First-principles data

BaCrN3 (space group P2_1/m)
functional: r2SCAN
stiffness coefficient c11: 194 GPa
stiffness coefficient c12: 44.7 GPa
stiffness coefficient c13: 48.6 GPa
stiffness coefficient c22: 194 GPa
stiffness coefficient c23: 47.5 GPa
stiffness coefficient c33: 139 GPa

La4PdIn12 (space group Im-3m)
functional: r2SCAN
stiffness coefficient c11: 111 GPa
stiffness coefficient c12: 37.6 GPa
stiffness coefficient c44: 41.4 GPa

Er2Cr2C3 (space group C2/m)
functional: r2SCAN
stiffness coefficient c44: 61.9 GPa
stiffness coefficient c55: 94.3 GPa
stiffness coefficient c66: 102 GPa
stiffness coefficient c15: -33.4 GPa
stiffness coefficient c25: 11.4 GPa
stiffness coefficient c35: 26.9 GPa

SrCoIrB2 (space group I-4m2)
functional: r2SCAN
stiffness coefficient c11: 271 GPa
stiffness coefficient c12: 89.4 GPa
stiffness coefficient c13: 38.9 GPa
stiffness coefficient c33: 145 GPa
stiffness coefficient c44: 41.2 GPa
stiffness coefficient c66: 132 GPa

Y2Au (space group Pnma)
functional: r2SCAN
stiffness coefficient c11: 87.0 GPa
stiffness coefficient c12: 43.8 GPa
stiffness coefficient c13: 56.0 GPa
stiffness coefficient c22: 107 GPa
stiffness coefficient c23: 50.6 GPa
stiffness coefficient c33: 112 GPa

Pd5Cu (space group C2/m)
functional: r2SCAN
stiffness coefficient c11: 271 GPa
stiffness coefficient c12: 144 GPa
stiffness coefficient c13: 126 GPa
stiffness coefficient c22: 271 GPa
stiffness coefficient c23: 125 GPa
stiffness coefficient c33: 290 GPa

La6Sn2CO (space group Fm-3m)
functional: r2SCAN
stiffness coefficient c11: 133 GPa
stiffness coefficient c12: 38.2 GPa
stiffness coefficient c44: 36.1 GPa

C19H16N2OS (space group P1)
functional: r²SCAN+rVV10
stiffness coefficient c45: -0.4 GPa
stiffness coefficient c46: 0.5 GPa
stiffness coefficient c56: -1.9 GPa

LaSc2Mg (space group P4mm)
functional: r2SCAN
stiffness coefficient c11: 74.0 GPa
stiffness coefficient c12: 14.1 GPa
stiffness coefficient c13: 38.6 GPa
stiffness coefficient c33: 57.1 GPa
stiffness coefficient c44: 38.2 GPa
stiffness coefficient c66: 27.8 GPa

La6YS8 (space group Fm-3m)
functional: r²SCAN+rVV10
stiffness coefficient c11: 178 GPa
stiffness coefficient c12: 24.7 GPa
stiffness coefficient c44: 26.0 GPa

Sr2Pd2Ga3 (space group C2/m)
functional: r2SCAN
stiffness coefficient c46: 1.0 GPa

Ba3ZrF10 (space group Cmcm)
functional: r2SCAN
stiffness coefficient c44: 28.6 GPa
stiffness coefficient c55: 25.7 GPa
stiffness coefficient c66: 30.0 GPa

Er(NO3)3 (space group P2_1/c)
functional: r²SCAN+rVV10
stiffness coefficient c11: 53.0 GPa
stiffness coefficient c12: 20.5 GPa
stiffness coefficient c13: 14.3 GPa
stiffness coefficient c22: 103 GPa
stiffness coefficient c23: 6.4 GPa
stiffness coefficient c33: 48.6 GPa

BaSr2CaAu (space group P4/mmm)
functional: r2SCAN
stiffness coefficient c11: 37.2 GPa
stiffness coefficient c12: 11.9 GPa
stiffness coefficient c13: 11.7 GPa
stiffness coefficient c33: 36.4 GPa
stiffness coefficient c44: 10.2 GPa
stiffness coefficient c66: 8.7 GPa

MgIr2Sn2 (space group Pmmn)
functional: r2SCAN
stiffness coefficient c44: 61.6 GPa
stiffness coefficient c55: 75.2 GPa
stiffness coefficient c66: 60.2 GPa

La3YAs4 (space group Cmmm)
functional: r²SCAN+rVV10
stiffness coefficient c44: 34.8 GPa
stiffness coefficient c55: 73.4 GPa
stiffness coefficient c66: 35.0 GPa